W2NbTaSi8 (Cmm2, No. 35), (010) slab, d_slab = 4.0 Å by GGA-PBEsol -> surface energy 2.44 J/m2
Al4GeO8 (C2/m, No. 12), (001) slab, d_slab = 22.7 Å by rigid-ion Morse (force field) -> surface energy 2.42 J/m2
fluorite-type CuAl2, (111) slab, d_slab = 9.9 Å by MACE-MPA-0 (machine-learned potential) -> surface energy 1.14 J/m2
MnP-type IrSi, (001) slab, d_slab = 12.6 Å by GGA-PBE (remark: doubtful: it includes the strain energy of another functional's geometry) -> surface energy 2.21 J/m2